According to r²SCAN+rVV10, a free-standing (111) film of 6 cation layers cut from polar orthorhombic (Pca21) HfO2 (polar axis c, with 1 × (OH⁻ added on the positive face and H⁺ added on the negative face), doped with 2 N for O and 1 O vacancy per 45 Å² cell, dopants in the outermost cation layer at the polarization's negative face) (remark: this method missed its lab check; includes a lasting rearrangement of the host; the doped film is only metastable with the dopants in the middle) has a segregation energy E_seg relative to the slab center (negative = favorable) of -0.851 eV per N.

At the one-shot HSE06 on r²SCAN+rVV10 orbitals and geometries level, a free-standing (101) film of 6 cation layers cut from tetragonal (P42/nmc) Hf0.5Zr0.5O2 (indexed on a 3.6 × 3.6 × 5.2 Å cell, Hf and Zr in alternate planes, bare, doped with 1 N for O and 1 F for O per 45 Å² cell, dopants in the outermost cation layer) (remark: the same calculation in r2SCAN+rVV10 missed its lab check; the doped film is only metastable; the doped film is only metastable with the dopants in the middle) shows a segregation energy E_seg relative to the slab center (negative = favorable) of -0.903 eV per N.